Calculated properties

compound & case & functional & result \\
\hline
rearranged form of bare monoclinic HfO2(001), then modified (O replaced by 2 F: 2.8 per nm²) & recoil ejection of Hf from the surface, kick along the outward normal to the Hf atom, which has 4 Hf-O and 2 Hf-F bonds to the surface and lies 1.21 Å below the highest atom, 1.06 nm² cell at 0 K, one trajectory after a recoil of 17.24 eV, the departing fragment being the kicked atoms with any ligands that hung on them, less any that have broken away & r2SCAN molecular dynamics & local magnetic moment of the ejected fragment (atomic spheres) at 13.74 fs 0.00 μB; local magnetic moment of the ejected fragment (atomic spheres) at 25.52 fs 0.00 μB; local magnetic moment of the ejected fragment (atomic spheres) at 41.54 fs 0.00 μB; local magnetic moment of the ejected fragment (atomic spheres) at 58.96 fs 0.00 μB; local magnetic moment of the ejected fragment (atomic spheres) at 79.94 fs 0.00 μB; local magnetic moment of the ejected fragment (atomic spheres) at 109.33 fs 0.00 μB \\
α-cristobalite SiO2(101) (4.9 F/nm²) with 0.6 HF/nm² added & recoil ejection of SiF(OH) from the surface, outward-normal kick to SiF(OH) (2× Si-O surface bonds, Si at −1.47 Å relative to the highest atom), 1.63 nm² cell area, 0 K, one trajectory, 17.18 eV recoil, fragment comprising the kicked atoms and ligands that remained bound to them, less any that dissociated & r2SCAN molecular dynamics & local magnetic moment of the ejected fragment (atomic spheres) at 7.5 fs 0.00 μB; local magnetic moment of the ejected fragment (atomic spheres) at 16.77 fs 0.00 μB; local magnetic moment of the ejected fragment (atomic spheres) at 26.88 fs 0.00 μB; local magnetic moment of the ejected fragment (atomic spheres) at 44.05 fs 0.00 μB; local magnetic moment of the ejected fragment (atomic spheres) at 74.57 fs 0.00 μB \\
initially clean Al(111) surface with Br at a coverage of 4.8 × 10¹⁴ cm⁻² & recoil ejection of AlBr2 from the surface, kick along the outward normal to the group AlBr2 as a whole, which has 1 Al-Al and 1 Al-Br bonds to the surface and whose Al lies 0.98 Å below the highest atom, 0.83 nm² cell at 0 K, one trajectory after a recoil of 4.764 eV, the departing fragment being the kicked atoms with any ligands that hung on them, less any that have broken away & r2SCAN molecular dynamics & local magnetic moment of the ejected fragment (atomic spheres) at 23.44 fs 0.00 μB; local magnetic moment of the ejected fragment (atomic spheres) at 50.71 fs 0.00 μB; local magnetic moment of the ejected fragment (atomic spheres) at 77.98 fs 0.00 μB; local magnetic moment of the ejected fragment (atomic spheres) at 105.25 fs 0.00 μB; local magnetic moment of the ejected fragment (atomic spheres) at 144.21 fs 0.00 μB; local magnetic moment of the ejected fragment (atomic spheres) at 194.86 fs 0.00 μB \\